1. LiSrEuTeO6 (space group Pc, #7): r2SCAN volume 12.4 Å³/atom
2. Mg4VN4 (space group P-1, #2): r2SCAN shifted to the HSE06 gap refractive index at long wavelengths 4.36, electronic permittivity 19.0, refractive index at 589 nm 1.96, birefringence at long wavelengths 1.952, birefringence at 589 nm 0.492, onset of direct absorption at 1 per μm 0.47 eV
3. Sc4Rh2PtIn (space group R-3m, #166): r2SCAN volume 18.2 Å³/atom
4. VOF3 (space group P21/c): r2SCAN+rVV10 nearest neighbours (V–O) 1.55 Å, nearest neighbours (V–F) 1.72 Å